Calculated properties

*NH2NH → *NH2N + *H over Ru(0001) by r2SCAN+rVV10//rev-vdW-DF2 (remark: the same calculation in rev-vdW-DF2 missed its lab check) -> activation energy (Ea) relative to the adsorbed reactant state 1.33 eV